Simulation summary

At the rev-vdW-DF2 level, the band of the Si-O stretch of O bonded to In and Si (one mode per cell) at the reacting site before the step In-O-H* + HfCl4 → In-O-HfCl3* + HCl (earlier: InMe3 binds at O-H and loses Me as CH4, then H2O replaces the grafted group's Me with OH, releasing CH4 (twice)) on Q³ α-cristobalite SiO<sub>2</sub>(101) surface (4.9 SiOH nm⁻²) (1.6 nm² cell) (remark: not checked against measurements) shows an infrared intensity (per cell, field normal to the surface) of 190 km/mol.
According to DFT-r2SCAN, the Mg-Si pair (Mg<sub>Si</sub>–Si<sub>C</sub>) in 4H-SiC (on the quasi-cubic site of C and the quasi-cubic site of Si, net spin 1 μB at charge +1 and 0 μB at charge 0, in a metastable form at charge +1) (remark: one charge is never the lowest (negative U)) has a mass-weighted displacement ΔQ between the charge states (+1/0) of 0.70 amu^½ Å and a largest displacement of an atom between the charge states (+1/0) of 0.09 Å.
At the DFT-r2SCAN level, the Al-vacancy pair (Al<sub>Si</sub>–Vac<sub>N</sub>) in beta-Si<sub>3</sub>N<sub>4</sub> (on the N site with 3 Si neighbours at a mean 1.74 Å, net spin 1 μB at charge -1 and 0 μB at charge -2) (remark: the pair isn't bound at some charges; this method missed its lab check) shows a transition level above valence band (-1/-2) of 3.36 eV and a transition level below conduction band (-1/-2) of 1.63 eV.
At the DFT-HSE06 level, substitutional Ca on the Zr site (Ca<sub>Zr</sub>) in m-ZrO<sub>2</sub> (charge -1, spin 1/2, about C1 symmetry) (remark: this charge is never the stable one) shows a net spin on all the Ca atoms of 0.00 electrons, a net spin on all the O atoms of 1.03 electrons and a net spin on all the Zr atoms of -0.03 electrons.
According to r²SCAN molecular dynamics, the recoil ejection of Au from the surface of Au(100) without adsorbates (kick along the outward normal to the Au atom, which has 8 Au-Au bonds to the surface and is outermost, 1.35 nm² cell at 0 K, one trajectory after a recoil of 4.465 eV) has a gain in potential energy (at 262.35 fs) of 3.88 eV and a gain in potential energy (at 346.35 fs) of 4.00 eV.
According to HSE06 on r²SCAN geometries, an O atom (bonded to 3 Ga; 3.04 Å from the defect) at an O vacancy with one H 2.1 Å away (charge -1; as H on metal; the missing O was bonded to 3 Ga; the metals nearest to the vacant site are Ga at 1.4 Å, Ga at 1.6 Å, Ga at 2.2 Å, Ga at 3.2 Å and Ga at 3.6 Å) in Ga<sub>2</sub>O<sub>3</sub> with an amorphous structure (remark: such values missed their lab check; a learned potential made the glass; metals trap two of the electrons) has a quadrupole coupling C_Q of ¹⁷O of 4.95 MHz.
According to LAK on r²SCAN geometries, an O atom (bonded to 2 Ga and 1 Zn at 1.84 to 2.01 Å) in amorphous In-Ga-Zn oxide (In:Ga:Zn = 2:3:1) (defect-free, quenched sample 3) (remark: such values missed their lab check; a learned potential made the glass) has a quadrupole coupling C_Q of ¹⁷O of 4.39 MHz.
According to RPBE-D3(0) on r²SCAN+rVV10 geometries, one N atom on free-standing monolayer h-BN with a single B vacancy whose 3 rim atoms are replaced by O (remark: r2SCAN+rVV10 missed the one such barrier measured; the highest hop lies on one face, not in the crossing; the atom probably desorbs more easily than it passes; the top is a crossing of two spin states, not a saddle; changing places with one of the sheet's atoms may be far easier; a lower state that displaces an atom of the sheet isn't counted; partly strain, at r2SCAN+rVV10's lattice constant) has a barrier to pass through the sheet from its deepest site of 1.41 eV.
According to r²SCAN on r²SCAN+rVV10 geometries, a free-standing (110) film of 6 cation layers cut from tetragonal (P42/nmc) Hf0.5Zr0.5O2 (indexed on a 3.6 × 3.6 × 5.2 Å cell, Hf and Zr in alternate planes, with 2 HCl taken up on each face per 26 Å² cell) (remark: not checked against measurements; the bare film is only metastable; it may have no barrier to the lower form; only metastable) has an energy change from the bare film (per HCl taken up, negative if favorable) of -1.568 eV.
At the r²SCAN-D4/SMD//B3LYP-D4 level, the aqueous hydrolysis of the Si–N bond in the silicon nitride cluster model SiF<sub>3</sub>–N(SiH<sub>3</sub>)<sub>2</sub>, assisted by acetic acid (3 further explicit waters, etchant at 1 mol/L, associative path) (remark: this method missed its lab check) shows a Gibbs energy of the reactant complex relative to the separated reactants (25 °C) of 26.5 kJ/mol, a Gibbs energy of the first transition state relative to the separated reactants (Si-O forms, 25 °C) of 35.8 kJ/mol, a Gibbs energy of the first intermediate relative to the separated reactants (adduct, 25 °C) of -1.0 kJ/mol, a Gibbs energy of the second intermediate relative to the separated reactants (adduct, 25 °C) of 1.0 kJ/mol, a Gibbs energy of the third transition state relative to the separated reactants (H transfer, 25 °C) of 15.0 kJ/mol and a Gibbs energy of the third intermediate relative to the separated reactants (adduct, 25 °C) of 4.7 kJ/mol.
At the DFT-r2SCAN level, a Zn atom (bonded to 3 O; to 4 O without the defect; 2.46 Å from the defect) at an O vacancy holding one H (charge +1; as H on metal; the missing O was bonded to 1 In and 3 Zn; nearest metals Zn at 1.7 Å, Zn at 2.2 Å, In at 2.2 Å, Zn at 2.5 Å and Zn at 3.2 Å) in amorphous In-Zn oxide (In:Zn = 1:3) (remark: not checked against measurements; a learned potential made the glass; without the cell's charged background, about 0.2 eV higher per unit of positive charge; with the core hole its sign may differ) shows an initial-state Zn 1s binding-energy shift (relative to its element's mean in the defect-free film) of 0.88 eV and an initial-state Zn 1s binding-energy shift (relative to the same atom without the defect) of 0.71 eV.
According to DFT-HSE06, an N dangling bond (backed by two Si) with added OH near the interface of Si4O5N2 on Si(001) (4.5 Å into the amorphous Si4O5N2 from interface 2) (remark: one site in one model) has a net spin moment (charge state 0) of 0.00 μB.